r2SCAN meta-GGA predicts that LaInO in P4/nmm, no. 129 has a modulus of rigidity (G) of 15 GPa and a Young's modulus of 42 GPa.
r2SCAN meta-GGA predicts that DyAl2Si2 in P-3m1, no. 164 has a modulus of rigidity (G) of 47 GPa and a Young's modulus of 119 GPa.
r2SCAN meta-GGA predicts that CuIn3As2Se2 in P-4m2 has a modulus of rigidity (G) of 26 GPa and a Young's modulus of 67 GPa.
r2SCAN meta-GGA gives Sr6Ga3O in Cmc21 a modulus of rigidity (G) of 9 GPa and a Young's modulus of 25 GPa.
r2SCAN meta-GGA predicts that RhPb2 in I4/mcm, no. 140 has a modulus of rigidity (G) of 34 GPa and a Young's modulus of 90 GPa.
DFT (PBEsol) gives Zr6ON in R32, no. 155 a modulus of rigidity (G) of 65 GPa and a Young's modulus of 170 GPa.
r2SCAN meta-GGA predicts that Li3Rh2Zn4 in P-3m1, no. 164 has a modulus of rigidity (G) of 36 GPa and a Young's modulus of 95 GPa.
r2SCAN meta-GGA gives KAgMg2F6 in P4/mmm, no. 123 a modulus of rigidity (G) of 46 GPa and a Young's modulus of 118 GPa.
r2SCAN meta-GGA gives La16RuO16Se3S8 in Cm, no. 8 a modulus of rigidity (G) of 34 GPa and a Young's modulus of 88 GPa.
r2SCAN meta-GGA predicts that HfNiGa in P-62m has a modulus of rigidity (G) of 92 GPa and a Young's modulus of 233 GPa.
r2SCAN+U predicts that BiNiO(AsO4) in P-1, no. 2 has a modulus of rigidity (G) of 41 GPa and a Young's modulus of 104 GPa.
r2SCAN meta-GGA predicts that WB4 (tungsten tetraboride) in P6_3/mmc, no. 194 has a modulus of rigidity (G) of 229 GPa and a Young's modulus of 550 GPa.